Calculated properties

| Crystal | Space group | Case | Functional | Remark | Result | experimental value |
|---|---|---|---|---|---|---|
| Ta3NbW2Co2 | Pmm2 | lattice parameters set to Ta3NbW2Ru2 values | GGA-PBEsol | - | magnetic moment 0.25 Bohr magnetons per atom | - |
| Y2AuMg | Fm-3m | +1% biaxial strain parallel to (111) | GGA-PBEsol | - | V/N 24.1 A^3/atom | - |
| VAu2 | Cmcm | - | r2SCAN meta-GGA | - | density of states N(E) averaged over approximately E_F ± 0.4 eV 0.566 states/eV per atom; maximum spin magnetic moment on a single atom 2.171 μ_B | - |
| ScTaO4 | I41/a | at 20 GPa | GGA-PBEsol | - | V/N 9.7 A^3/atom | - |
| chromous sulfide | P63/mmc | +1.2% biaxial strain parallel to (0001) | DFT-LDA | - | density of states N(E) averaged over approximately E_F ± 0.2 eV 1.170 states/eV per atom; Fermi-surface average of v_F 1.898 10⁵ m/s; maximum spin magnetic moment on a single atom 1.566 μ_B; magnetocrystalline anisotropy energy (positive for an easy axis) 0.012 meV/atom; E_MCA/V (easy axis positive) 0.153 MJ/m³; orbital moment of the most magnetic element -0.036 μ_B | unstrained CrS (monoclinic, C2/c): ordered moment 3.4 μB (for Cr, neutron diffraction) |
| Ce2FeGe4 | Amm2 | - | PET-OMat-S (machine-learned potential) | - | bulk modulus B_0 77 GPa | - |
| Mo3Pd2 | I4/mmm | - | PBEsol+SOC | - | formation energy from the elements 0.02 eV/atom | - |
| sodium chromium oxide | C2/m | - | GGA-PBEsol | - | formation energy from the elements -1.96 eV/atom | NaCrO2 (hexagonal, R-3m): formation enthalpy -876.5 kJ/mol (298 K) |
| BaSr2MgSb2O | I4mm | - | r2SCAN meta-GGA | - | V/N 30.4 A^3/atom | - |
| PbFe4As10O22 | P-1 | +0.5% biaxial strain parallel to (001) | DFT-LDA | not the ground state | maximum spin magnetic moment on a single atom 4.136 μ_B | - |
| TiW2NiSi4 | Pm | +2.4% uniaxial strain along [010] | HSE06 hybrid DFT | - | V/N 13.6 A^3/atom | - |
| Ba2AgB2O6 | C2/m | - | r2SCAN meta-GGA | - | density of states N(E) averaged over approximately E_F ± 0.4 eV 0.114 states/eV per atom | - |